Simulation summary

| Compound | Space group | Method | Result |
|---|---|---|---|
| hexagonal Mo2N | P6_3/mmc, #194 | r2SCAN | L* value 76; CIELAB a* 3; b* value 0.00; C*ab 3 |
| monoclinic Mn(CO3)(SO4) | P2_1/m, #11 | r2SCAN+U+rVV10 | computed smallest direct band-gap energy Eg,dir 0.98 eV |